At the r2SCAN on rescaled RPBE geometries level, Cl bound to a monovacancy in Fe in Im3̄m, No. 229 (FM, with equilibrium vacancies, at 1 bar Cl₂, compound formation neglected) (remark: not checked against measurements; this functional tends to overestimate metals' moments) shows a log₁₀ solubility of Cl (Cl/host atomic ratio) at 100 °C of -24.1, a log₁₀ solubility of Cl (Cl/host atomic ratio) at 400 °C of -14.5 and a log₁₀ solubility of Cl (Cl/host atomic ratio) at 800 °C of -10.0. At the r2SCAN+rVV10 on rescaled r2SCAN geometries level, an interstitial chlorine atom in AlNTi₂ in P6₃/mmc, No. 194 (HCl and H₂ partial pressures of 1 bar each, compound formation neglected) (remark: not checked against measurements) shows a log₁₀ solubility of Cl (Cl/host atomic ratio) at 100 °C of -43.0, a log₁₀ solubility of Cl (Cl/host atomic ratio) at 400 °C of -26.4 and a log₁₀ solubility of Cl (Cl/host atomic ratio) at 800 °C of -18.6.